crystal, space group, case, functional, remark, result
GaLiMg6O8, P4/mmm, +1% uniaxial strain parallel to [110], DFT-PBE, -, static relative permittivity 17.4
Al8CoY2, P4/mmm, -, DFT-PBE, -, density of states within about 0.4 eV of the Fermi energy 0.328 states/eV per atom
ordered LaAl0.5Ga0.5O3, R-3, under an applied pressure of 15 GPa, MACE-MPA-0 (machine-learned potential), -, atomic volume 10.8 A^3/atom
ordered Sc0.5Ga0.5N, P3m1, -, DFT-PBE, -, atomic volume 13.2 A^3/atom
ordered Hf0.5Zr0.5Se2, P-3m1, "+1.2% shear, axes [1-100] and [11-20]", PET-OMAD-S+D3(BJ) (machine-learned potential), without LO-TO splitting, highest optical phonon frequency at Γ 271 cm⁻¹
ordered SrHf0.5Ti0.5O3, P4/mmm, -1.5% uniaxial strain parallel to [100], DFT-PBEsol, -, atomic volume 12.7 A^3/atom
K2PdC2, P-3m1, -, DFT-PBE, doubtful, hole conductivity effective mass (directional harmonic mean) 0.760 m₀
TiMoS4, P-6m2, at 0.5 GPa, r2SCAN+D3(BJ)-ATM, -, atomic volume 18.5 A^3/atom
3C-CGe, -, (110) in-plane biaxial strain of -0.75%, WC, -, hole conductivity effective mass (directional harmonic mean) 0.343 m₀; E_strained − E_unstrained 1.799 meV atom⁻¹; average of the two in-plane principal stresses (tension taken as positive) -3.179 GPa
CSi3, P-4m2, "+6.75% shear, axes [100] and [001]", PET-MAD-S 1.6 (machine-learned potential), -, E_strained − E_unstrained 23.56 meV atom⁻¹; τ 7.634 GPa
Pb2TiSnO6, Pmm2, -, DFT-PBEsol, -, effective mass of electrons 0.60 m₀
Sc2Ti2Se7, C2/m, -, DFT-PBEsol, -, density 4.220 g cm⁻³; mean distance to the closest neighbouring atom 2.461 angstrom; lattice parameter a 7.716 angstrom; b lattice parameter 11.50 angstrom; unit-cell parameter c 6.586 angstrom; cell angle beta (conventional cell) 95.89 deg
SrCr2As2, I4/mmm, "+3.6% uniaxial strain along [001], other dimensions held", DFT-PBE, -, magnetic moment 0.00 μB/atom
FeNi6Pt, Pmm2, (001) in-plane biaxial strain of +1.5%, DFT (LDA), -, density of states within about 0.2 eV of the Fermi energy 1.302 states/eV per atom; spin polarization P close to the Fermi level -68.61 %; maximum local spin moment 2.880 Bohr magnetons
Mo2Co, Fm-3m, at 5 GPa, DFT-PBE, -, density of states within about 0.2 eV of the Fermi energy 1.323 states/eV per atom; ⟨vF⟩ 3.275 10⁵ m/s
Al2Gd3Ni6, Im-3m, -, PBE+U, -, magnetic moment 2.03 μB/atom